## Pt-Cu-Al compound Pt2CuAl (P2/m, monoclinic), -1% strain applied along the [001] axis
MACE-MPA-0 (machine-learned potential) results
E(ε) − E(0): 0.647 meV/atom
uniaxial stress (tension positive): -1.407 GPa

## monoclinic Cu2GeS3, +2.25% [001]/[010] shear strain
DFT (r2SCAN) results
E(ε) − E(0): 1.138 meV/atom
τ_shear: 0.885 GPa